ordered In0.2Ga0.8Sb (11-20) [R3m, #160], 4.4 Å film; DFT-PBEsol; electron affinity 3.9 eV
In1 Mo1 [Pm-3m, #221]; DFT (LDA) (remark: doubtful: it includes the strain energy of another functional's geometry); energy of mixing from Mo and In in the Im-3m structure 509.7 meV/atom
Al1 Ga5 N6 [Cm, #8], neutral nitrogen vacancy (site 1 of 6), 36-atom cell, from the pure elements; DFT-PBE (remark: doubtful: it includes the strain energy of another functional's geometry); defect formation energy 4.4 eV
Ba1 O12 Sn2 Sr3 Zr2 [I4mm, #107]; DFT-PBE (remark: doubtful: it includes the strain energy of another functional's geometry); energy of mixing from Ba2ZrSnO6 and Sr2ZrSnO6 in the P4/mmm structure 0.711 meV/atom